Calculated properties

Compound  Space group  observed  Functional  Calculated band gap [eV]
ordered Mg0.5Hg0.5Se  Pmn21  -  DFT-HSE06  1.29
AgMg2GaS4 (silver magnesium gallium sulfide)  I-42m  -  DFT-HSE06  3.26
Cu2SeBr  I-42d  -  DFT-HSE06  0.00
Ba3Sc2WO9 (barium scandium tungsten oxide)  P-3m1  -  r2SCANh  3.73
FeGa2Se4 (iron gallium selenide)  P-42m  -  DFT-HSE06  2.09
defect chalcopyrite HgIn2Te4  -  band gap 0.86 eV (defect chalcopyrite, 298 K, structure assignment uncertain)  DD-r2SCANH with spin-orbit coupling  1.15
CaThNb2O8 (calcium thorium niobium oxide)  C2  -  DFT-HSE06  5.39
Co5Al4Ge (cobalt aluminum germanide)  P4/mmm  -  DFT-r2SCAN  0.00